First-principles data

transition-state theory on optB88-vdW//r2SCAN+rVV10 predicts that MoCl5 adsorbed on SiO2 (amorphous, 4.1 surface F per nm²) (1.45 nm² surface unit cell, gas-phase pressure of 10 Pa) (remark: not checked against measurements; one patch of a glass that a learned potential made; the slab has a lower form) has a log10(equilibrium coverage) of the molecularly adsorbed species at 250 °C, as a fraction of sites and with reactions neglected of -6.1.